Calculated properties

Within DFT (r2SCAN), a neutral C monovacancy (V$_\text{C}$) (site 3 of 8) in HfSiC$_2$ (space group P3m1) (48-atom supercell) is found to have a theoretical largest E$_g$ near the Fermi energy of 0.749 eV and a theoretical electronic gap between occupied and empty levels of 0.000 eV.